With HSE12s, we obtain for orthorhombic Cs$_2$Li$_2$CdHgSe$_4$ (C222) (remark: doubtful: it includes the strain energy of another functional's geometry) a mixing energy relative to CsLiHgSe$_2$ and CsLiCdSe$_2$ in the I$\bar{4}$m2 structure of 0.069 meV/atom.